Computed values

At the HSE06 level, a sheet of CuC2N2S2 [P-1] (2 layers) (remark: not the ground state) shows a total magnetic moment per atom of 0.14 Bohr magnetons per atom. At the revPBE level, L12 Ni3Mn [Pm-3m] shows a total magnetic moment per atom of 1.25 Bohr magnetons per atom. As measured, it has a saturation moment per atom of 1.1 μB (Cu3Au type, 0 K, ordered state).